At the r2SCAN+rVV10 level, monoclinic lanthanum disilicate (011) with a hexagonal magnesium(0001) overlayer shows a minimum distance across the interface d_min of 1.99 Å and an interface dipole potential of 2.44 eV. At the r2SCAN+rVV10 level, C-type lutetium oxide (100) with a tetragonal bismuth oxyfluoride (001) overlayer shows a work of separation of 1.01 J/m², a minimum distance across the interface d_min of 2.14 Å and an interface dipole potential of -0.301 eV. According to r2SCAN+rVV10 with HSE06 band edges, the cubic iridium(110)/pyrite-type ruthenium ditelluride (110) contact (remark: this method failed a lab check: a barrier's change between two metals on one substrate) has an n-type barrier height of -0.181 eV and a p-type barrier height of 0.882 eV. According to r2SCAN+rVV10 with HSE06 band edges, the hexagonal titanium(10-11)/tetragonal silver tetrafluoroaurate (100) contact (remark: this method failed a lab check: a barrier's change between two metals on one substrate) has an n-type barrier height of 0.490 eV and a p-type barrier height of 1.81 eV. According to r²SCAN, La₂O in P4/mmm has an E_f of -2.01 eV per atom. At the r2SCAN+rVV10 with HSE06 band edges level, orthorhombic barium carbonate (101)/cubic silicon(100) shows a hole barrier from BaCO₃ into Si of -4.01 eV and an electron barrier from Si into BaCO₃ of 1.14 eV. According to r2SCAN+rVV10, cubic magnesium selenide (100) with a tetragonal silver tetrafluoroaurate (100) overlayer has a work of separation of 1.23 J/m², a minimum distance across the interface d_min of 1.88 Å and an interface dipole potential of 1.50 eV. At the r2SCAN+rVV10 with HSE06 band edges level, orthorhombic KAs(001)/rhombohedral RbLaSe₂(10-14) shows a hole barrier from KAs into RbLaSe₂ of 1.76 eV and an electron barrier from RbLaSe₂ into KAs of 0.231 eV. According to r2SCAN with HSE06 band edges, Ca3Au on amorphous Al2O3 (remark: a learned potential made the glass; doubtful) has a p-type barrier height of 5.11 eV. At the r2SCAN+rVV10 level, orthorhombic beryllium silicon nitride (100) with an orthorhombic platinum monogermanide (011) overlayer shows a minimum distance across the interface d_min of 1.90 Å and an interface dipole potential of 0.0551 eV. At the r2SCAN+rVV10 level, cubic cadmium telluride (110) with an orthorhombic ZrGeTe₄(010) overlayer shows a work of separation of 0.155 J/m², a minimum distance across the interface d_min of 3.50 Å and an interface dipole potential of 0.0982 eV. According to r2SCAN+rVV10, hexagonal InGaO₃(0001) with a monoclinic niobium pentoxide (100) overlayer has a work of separation of 1.42 J/m², a minimum distance across the interface d_min of 1.87 Å and an interface dipole potential of 0.652 eV.